zinc zirconate (ZnZrO₃) (space group I4/mcm, tetragonal) by rigid-ion Morse (force field) (remark: without LO-TO splitting) -> ω_max(Γ) 1034 cm^-1
Ru₆NbTi₅ (space group Immm, orthorhombic) by PET-OMAD-S (machine-learned potential) (remark: without LO-TO splitting) -> ω_max(Γ) 312 cm^-1
C₁₂H₄Br₄O₂ (space group P2₁/c, monoclinic), external pressure of 4 GPa by HSE06+D3(BJ) (remark: without LO-TO splitting) -> ω_max(Γ) 3261 cm^-1
Ni₃Ti₂ (space group Cmcm, orthorhombic) by MACE-MPA-0 (machine-learned potential) (remark: without LO-TO splitting) -> ω_max(Γ) 234 cm^-1
NbRuIrCu (space group Pmmm) by optB88-vdW (remark: without LO-TO splitting) -> ω_max(Γ) 215 cm^-1
Cs3PbSb3 (space group Cm) by MACE-MPA-0 (machine-learned potential) (remark: without LO-TO splitting) -> ω_max(Γ) 141 cm^-1
RhCaN (space group P4₂/mmc, tetragonal) by DFT-PBEsol (remark: without LO-TO splitting) -> ω_max(Γ) 852 cm^-1
Sn₉CuAg₂ (space group C2/m, monoclinic) by PET-OMat-S (machine-learned potential) (remark: without LO-TO splitting) -> ω_max(Γ) 150 cm^-1